## Cs2NaLi3As2 in Pm
r2SCAN+rVV10 results
me* at 12° from [101]: 0.21 m_e
me* at 9° from [10−1]: 0.25 m_e
electron effective mass along b: 0.31 m_e

## Ag2CuF6 in P21/c
r2SCAN results
mean atomic volume: 14.3 Å³ per atom

## AgHg(SO4)2 in C2/m
r2SCAN results
me* (DOS): 12 m_e
conduction band effective density of states Nc at 300 K: 1.1e+21 cm⁻³
E(next same-spin CB) − E(lowest CB): 1.85 eV
effective mass of a hole (m*h): 2.4 m_e
hole density-of-states effective mass: 2.7 m_e
effective density of states in the valence band at 300 K: 1.1e+20 cm⁻³

## Y2AsTe in P63/mmc
r2SCAN+rVV10 results
theoretical band gap including spin-orbit coupling: 0.00 eV

## U2Np3ScP6 in C2/m
r2SCAN results
local magnetic moment on U: 2.19 μ_B
local magnetic moment on Sc: 0.05 μ_B

## VP2Se6 in R3
r2SCAN+rVV10 results
volumetric mass density: 4.42 g cm⁻³

## RbLaPo2 in R-3m
r2SCAN shifted to the HSE06 gap + spin-orbit coupling results
theoretical excess of the optical onset over the energy gap: 0.73 eV
direct-transition absorption onset at α = 10 × 10⁴ cm⁻¹: 2.14 eV
direct absorption coefficient at 589 nm: 8.1 per μm
ideal solar cell efficiency for a 0.5 μm thick absorber with direct absorption only: 12.8 %

## BaYAgSeS2 in Cmcm
r2SCAN+rVV10 results
S quadrupolar coupling constant CQ (absolute value): 8.38 MHz
highest NQR transition frequency for S: 4.25 MHz

## Ca6In5Ga in Cmmm
r2SCAN results
ħω_p (intraband, unscreened): 5.98 eV
smallest principal Drude plasma energy ħω_p: 5.80 eV
lowest plasmon energy: 10.76 eV
localised surface plasmon Q factor (−ε1/ε2) for 633 nm light: 1.0
solar absorptivity of the opaque material: 32 %
daylight transmittance of a 10 nm film: 40 %

## Ti3RuPd4 in P4/mmm
r2SCAN results
Ti-3d N(EF) per eV per Ti atom: 0.66
Ru-4d N(EF) per eV per Ru atom: 0.17
Pd-4d N(EF) per eV per Pd atom: 0.15

## CaMg12Zn5 in Immm
r2SCAN results
ρλ along the worst axis: 15.9 ×10⁻¹⁶ Ω m²

## CsNpSe2 in P63/mmc
HSE06 results
theoretical direct band gap: 1.57 eV